Computed values

With r2SCAN, we obtain for Gd₂CsF₇ (space group Cmmm) a field gradient Vzz (Cs) of -8.77 ×10²¹ V/m², a field gradient's asymmetry (Cs) of 0.75, a quadrupole coupling size (Cs) of 0.728 MHz, a highest NQR line (Cs) of 0.147 MHz, a field gradient Vzz (Gd) of 6.77 ×10²¹ V/m² and a field gradient's asymmetry (Gd) of 0.41. Calculations on Na3Cr3TiO8 (space group R-3m) with r2SCAN+U yield a net moment of 0.00 μB per atom. With r2SCAN, we obtain for K4NaPu3O8 (space group R-3m) a site moments (Pu) of 3.87 μB. With r2SCAN, we obtain for RhPrGe₃ (space group I4mm) a mean Bader basin volume (Pr) of 20.8 Å³, a mean Bader basin volume (Rh) of 20.4 Å³ and a mean Bader basin volume (Ge) of 19.0 Å³. With r2SCAN, we obtain for Al₄Pd₄Ca₃ (space group Immm) an interband ε2 (3 eV) of 8.5 and an interband ε2 (5 eV) of 4.2. With r2SCAN, we obtain for Ti₂Se (space group C2/m) a states at the Fermi level of 0.59 per eV per atom. Calculations on Y₆C₂N (space group C2/m) with r2SCAN+rVV10 yield a shear modulus of 35.6 GPa, a Young's modulus of 91.7 GPa, a Poisson ratio of 0.29, a density of 4.76 g/cm³, a hydrostatic bulk modulus of 70.9 GPa and a universal anisotropy index of 2.9. With r2SCAN, we obtain for TiMnLi₂Se₄ (space group P2/m) a net moment of 0.62 μB per atom. Calculations on NiP₃O₉ (space group P1̄) with r2SCAN+U shifted to the HSE06 gap yield a theoretical onset above band gap of 0.01 eV, an onset of direct absorption at 10 per μm of 1.51 eV, a direct absorption at 589 nm of 12 per μm and an efficiency of an ideal solar cell 0.5 μm thick by direct absorption of 32.4 %. With r2SCAN+rVV10, we obtain for BaS₂ (barium disulfide) (space group I4/mcm) a mean Bader charge (Ba) of 1.47 e and a mean Bader charge (S) of -0.73 e. With r2SCAN, we obtain for ZnCu₃ (space group I4/mmm) a plasma frequency of 9.40 eV, a rms Fermi velocity of 12.1 ×10⁵ m/s, a resistivity times mean free path of 6.77 ×10⁻¹⁶ Ω m², a lowest plasma frequency of 9.28 eV, a highest plasma frequency of 9.64 eV and a resistivity times mean free path along best axis of 6.45 ×10⁻¹⁶ Ω m². Calculations on GaCeSe₂ (space group P2₁/m) with r2SCAN yield an electron density of states mass of 7.5 m_e, an effective density of conduction states at 300 K of 5.1e+20 per cm³, a distance to the next conduction band of its spin of 0.00 eV, a hole mass of 36 m_e, a hole density of states mass of 19 m_e and an effective density of valence states at 300 K of 2.1e+21 per cm³. With r2SCAN+rVV10, we obtain for Ac₂PbBr₂ (space group R3̄m) an electrons per atom (filled shells, Pb 6s) of 1.4, a band centre from the valence band top (filled shells, Pb 6s) of -7.77 eV, an electrons per atom (filled shells, Pb 6p) of 3.1, a band centre from the valence band top (filled shells, Pb 6p) of -0.85 eV, an electrons per atom (filled shells, Ac 6d) of 1.7 and an electrons per atom (filled shells, Ac 5f) of 0.3. Calculations on LaPd12 (space group I4/mmm) with r2SCAN yield a resistivity times mean free path along worst axis of 15.2 ×10⁻¹⁶ Ω m². Calculations on GaInSr₃Si₂ (space group Imm2) with r2SCAN yield an electrons per atom (filled shells, In 5s) of 1.2, a band centre from the Fermi level (filled shells, In 5s) of -6.19 eV, an electrons per atom (filled shells, In 5p) of 2.5, a band centre from the Fermi level (filled shells, In 5p) of -2.65 eV, an electrons per atom (filled shells, Ga 4s) of 1.2 and a band centre from the Fermi level (filled shells, Ga 4s) of -6.91 eV. With r2SCAN, we obtain for BaMgZn (space group P21/c) a nearest neighbours (Mg–Zn) of 2.82 Å and a nearest neighbours (Ba–Zn) of 3.41 Å.